Computed values

1. non-crystalline In–Ga–Zn oxide with [In]:[Ga]:[Zn] = 4:2:3, O atom (bonded to 1 In, 1 Ga and 1 Zn; 2.55 Å from the defect) at an O vacancy holding two H (charge +2; as one H on metal and a hydroxyl; the missing O was bonded to 3 In; nearest metals In at 2.0 Å, In at 2.2 Å, In at 2.2 Å, Ga at 3.0 Å and Zn at 3.1 Å): r2SCAN (remark: not checked against measurements; a learned potential made the glass; without the cell's charged background, about 0.2 eV higher per unit of positive charge; with the core hole its sign may differ) initial-state O 1s core-level binding energy shift relative to the O average in the defect-free film 0.45 eV, initial-state O 1s core-level binding energy shift relative to the same atom in the defect-free structure 0.52 eV
2. a-InGaZnO₄, Ga atom (bonded to 4 O; 3.69 Å from the defect) at interstitial H (charge -1; as a hydroxyl; nearest metals Ga at 2.5 Å, Ga at 2.7 Å, In at 2.8 Å, Ga at 3.2 Å and Zn at 3.2 Å): r2SCAN (remark: such values missed their lab check; a learned potential made the glass; it may ionize in a larger cell; metals trap two of the electrons, and in HSE06 such forms are almost never as stable as charge +1; includes a lasting rearrangement of the glass) ⁷¹Ga quadrupolar coupling constant C_Q 12.7 MHz, asymmetry ηQ of the quadrupole coupling tensor 0.07
3. ZrCl4 adsorbed on bare α-Al2O3(0001), coverage 0.73 per nm², intact: r²SCAN+rVV10 surface deformation energy 2.77 eV, ΔE_def of the adsorbate 3.94 eV, interaction energy of the deformed adsorbate and surface -11.09 eV, adsorption energy contribution from nonlocal vdW correlation -0.61 eV, change in zero-point energy upon adsorption 0.05 eV, highest harmonic ν̃ of the adsorbate 376 1/cm
4. surface reaction Al(N(CH₃)₂)Cl₂(ads) → AlCl₂(ads) + N(CH₃)₂(ads) on RhAl(110), Al/Rh-terminated: rev-vdW-DF2 Al–N distance in the transition state, breaking bond 2.76 Å, magnitude of the imaginary vibrational wavenumber at the saddle point, slab kept rigid 166 1/cm, net QTAIM charge on the adsorbate in the transition state -0.16 e, ZPE correction to the forward barrier -0.05 eV
5. monoclinic (P21/c) Hf0.5Zr0.5O2, clamped to the polar phase's (011) plane at +3% biaxial strain, in its own lowest orientation, one quasi-random Hf16Zr16O64 cell: r²SCAN+rVV10 (remark: not checked against measurements) shortest cell edge in the pseudocubic setting 4.915 Å, middle pseudocubic lattice parameter 5.056 Å, length of the longest pseudocubic cell edge 5.408 Å
6. dissociative electron attachment to gas-phase SnF₄(NH₃) yielding F⁻ and SnF₃(NH₃): B2GP-PLYP-D3(BJ)//ωB97X-D3(BJ) (remark: not checked against measurements) thermodynamic threshold (T = 0 K) 1.39 eV
7. low-cristobalite SiO₂ (101) facet terminated by single silanols at 4.9/nm², C atom (in C12H14Hf; bonded to 3 H and C; one of 2 alike) of the adsorbed product of the step O-Hf(MeCp)2(OMe)* + H → O-Hf(MeCp)2* + MeOH (earlier: Hf(MeCp)2Me(OMe) binds at O-H and loses Me as CH4), coverage 0.61 per nm²: r²SCAN+rVV10 (remark: the product may have lower forms) C–H bond length 1.09 Å, C–C bond length 1.50 Å, Δz above the uppermost heavy atom of the adsorbate-free surface 1.6 Å
8. the aqueous equilibrium [Hf(OH)2(H2O)6]²⁺ + NO3⁻ + H⁺ ⇌ [Hf(NO3)(OH)(H2O)5]²⁺ + 2 H2O, ligand, in any protonation state: nitrate: r²SCAN-D4/SMD//B3LYP-D4 with no outer waters and a literature proton hydration energy (remark: not checked against measurements, and ωB97M-V/SMD's mean absolute error on binding constants is 8.1 log units) log K at 25 °C 2.8
9. Si–Ge bond cleavage in Si(GeH₃)₂F-GeH₃ (a cluster model of SiGe) by OH⁻ in aqueous solution, 3 further explicit waters, etchant at 1 mol/L, associative path: r²SCAN-D4/SMD//B3LYP-D4 (remark: this method missed its lab check; the change with temperature is unreliable; ωB97M-V's barriers for Ge and SiGe are far above those from measured etch rates) per-bond log10 TST rate (rate in s⁻¹) for 1 M etchant at T = 80 °C 6.8
10. dissociative electron attachment to gas-phase MoOBr₂ yielding Br⁻ and MoOBr: ωB97M-V//ωB97X-D3(BJ) (remark: not checked against measurements) thermodynamic threshold (T = 0 K) 0.50 eV
11. cyclo[CH(SiCl)CHCHCHCH] adsorbed on Si-terminated IrSi(011) (axes b < a < c): rev-vdW-DF2 shortest Si-Ir distance (adsorbate Si, surface Ir) 2.34 Å, shortest C-Si distance (adsorbate C, surface Si) 1.93 Å, shortest C-Ir distance (adsorbate C, surface Ir) 2.18 Å, internal Cl-Si bond length of the adsorbate 2.12 Å, internal Si-C bond length of the adsorbate 1.90 Å, longest carbon-carbon bond length in the adsorbate 1.56 Å
12. F₂ on an unpassivated Ge(100) wafer surface, p(2×2) with buckled dimers, coverage 0.78 per nm², reacted: split into 2 × F (on Ge), 1 F-F bond opened: r²SCAN+rVV10 shortest adsorbate–surface F–Ge distance 1.75 Å
13. the aqueous cleavage of the Si-O bond of Si(OH)2-O in the ring Si(OH)2O(Si(OH)2O)3 (a cluster model of SiO2) by H3PO4, 3 further explicit waters, etchant at 1 mol/L, associative path: PBE0-D3(BJ)/SMD//B3LYP-D4 (remark: this method missed its lab check; the change with temperature is unreliable) per-bond log10 TST rate (rate in s⁻¹) for 1 M etchant at T = 80 °C 1.6, per-bond log10 TST rate (rate in s⁻¹) for 1 M etchant at T = 160 °C 2.4
14. clean Mo(110), inhibitor layer of pyridine (bound by pyridine → C5H4N* + ½ H2), 1.54 nm² cell: rev-vdW-DF2//r²SCAN+rVV10 (remark: r2SCAN+rVV10 missed its lab check on layers' densities and losses) saturation coverage, until sites run out or further molecules gain over 2.0 eV less than the first 4.6 molecules per nm²
15. amorphous Si₃N₄ with 4.3×10¹⁴ cm⁻² NH₂ and 4.3×10¹⁴ cm⁻² NH, reaction [C11H19O2]* + Ru(EtCp)2 → EtCp* + [C11H19O2]Ru(EtCp) (Ru(EtCp)2 = bis(ethylcyclopentadienyl)ruthenium) at a full inhibitor layer of 2,2,6,6-tetramethyl-3,5-heptanedione (enol) (bound by Hthd + NH2* → C11H19O2* + NH3; 1.7 per nm²), 1.16 nm² cell, gas at 10 Pa: transition-state theory on optB88-vdW//r²SCAN+rVV10 (remark: not checked against measurements; from a constrained structure, not a true saddle; its edge-sharing tetrahedra may be unusually reactive; one patch of a glass that a learned potential made; the slab has a lower form; with estimated vibrations) lg(k/s⁻¹) for the reaction starting from the adsorbed state, 250 °C -87.4
16. hydroxylated m-ZrO₂(1̄11) with 4.5 bridging OH/nm², butylphosphonic acid adsorbed, 1.33 nm² cell: transition-state theory on r²SCAN+rVV10 (remark: not checked against measurements; includes a rearrangement of the surface) Arrhenius Ea for molecular desorption at 250 °C 2.46 eV, base-10 logarithm of the Arrhenius A factor for non-dissociative desorption in s⁻¹ at 250 °C 20.4, log10(k_des/s⁻¹) for molecular desorption at 150 °C -8.8, log10(k_des/s⁻¹) for molecular desorption at 250 °C -3.2, log10(k_des/s⁻¹) for molecular desorption at 350 °C 0.6, log10(k_des/s⁻¹) for molecular desorption at 450 °C 3.3
17. bare TiN(100) surface, reaction [C5H7O2]* + Ru(C6H6)(chd) → [C5H7O2]Ru(C6H6)* + chd (Ru(C6H6)(chd) = (benzene)(1,3-cyclohexadiene)ruthenium) at a full inhibitor layer of acetylacetone (enol) (bound by Hacac → C5H7O2* + ½ H2; 3.4 per nm²), less one molecule per cell,, 1.78 nm² cell: r²SCAN+rVV10 (remark: not checked against measurements; a spectator ligand has slipped on or left its metal; the separated products may be too high) reaction energy from the separated reactants to the separated products 2.18 eV
18. monoclinic (P21/c) Hf0.5Zr0.5O2 with La on 6.25% of the cation sites and compensating vacancies on 1.56% of the O sites, clamped to the polar phase's (001) plane at -1% biaxial strain, in its own lowest orientation, one quasi-random Hf15Zr15La2O63 cell: PBEsol (remark: not checked against measurements) shortest cell edge in the pseudocubic setting 5.010 Å, middle pseudocubic lattice parameter 5.219 Å, length of the longest pseudocubic cell edge 5.327 Å
19. the Al adatom on Al/Pt-terminated fluorite PtAl2(110), ideal cut: RPBE + transition-state theory with r²SCAN vibrations (remark: the same calculation in r2SCAN missed its lab check on pure metals' adatoms; this ideal face wouldn't be stable in equilibrium) log10 of the [1̄10]-direction defect diffusion coefficient in cm²/s at 300 °C -8.5
20. gaseous HfCp2H⁺, singlet, cation of: bis(cyclopentadienyl)hydridohafnium: ωB97X-D3(BJ) shortest Hf–C bond length (central atom to ligand) 2.434 Å, longest centre–ligand distance r_max(Hf–C) 2.455 Å, center–ligand internuclear distance R(Hf–H) 1.822 Å, ∠Cp–Hf–Cp 140 deg, Cp–Hf–H bond angle 104 deg
21. Mg-for-Hf substitution in a metal-insulator-metal structure of monoclinic HfO₂(010) with Mo(110) contacts and 5.6 nm⁻² of excess O, 3.2 Å from the electrode's outer plane at interface 1, in the monoclinic HfO2, at a site bonded to 7 O, 9.4×10¹³ per cm²: r2SCAN (remark: one site in one model) Bader charge transfer from defect to electrode, in electrons gained by the electrode -0.70, nearest-neighbour distance of the Mg atom (Mg–O) 2.02 Å, Q_Bader(Mg) 1.77 e
22. gaseous Sb(NH2)3: PBE0-D3(BJ) central-atom-to-ligand Sb-N distance 2.023 Å, IAO charge on the central Sb 1.15 e, Q_Bader of the central Sb 1.61 e
23. titanium nitride (Ti₂N) in P4₂/mnm, F trapped at a vacancy of Ti, F next to 5 Ti and 2 N: PBEsol on rescaled r²SCAN geometries (remark: not checked against measurements) interstitial F–vacancy binding energy without zero-point correction (positive = attractive) 1.35 eV, energy released when the vacancy captures an interstitial F atom (positive if exothermic, with r²SCAN zero-point correction) 1.36 eV
24. bare W(110), inhibitor layer of trimethoxy(phenyl)silane (bound by SiPh(OMe)3 → SiC9H13O3* + ½ H2), 1.48 nm² cell: optB88-vdW//r²SCAN+rVV10 (remark: r2SCAN+rVV10 missed its lab check on layers' densities and losses; a molecule has in effect broken) saturation coverage, until sites run out or further molecules gain over 2.0 eV less than the first 1.3 molecules per nm²